{"compound": "TiLi2Cs2O4", "space_group": "P-1, No. 2", "system": "neutral O monovacancy (site 2 of 4), vs. pure elements, 36 atoms/cell", "method": "r2SCAN+D3(BJ)-ATM", "remark": "doubtful: it includes the strain energy of another functional's geometry", "formation energy E_f [eV]": 6.2}
{"compound": "Al3Ga3Nb2", "space_group": "P-4m2, No. 115", "system": "neutral Ga-on-Al antisite defect (next to 4 Al, 4 Ga and 4 Nb), vs. pure elements, 32 atoms/cell", "method": "BEEF-vdW", "formation energy E_f [eV]": 0.3}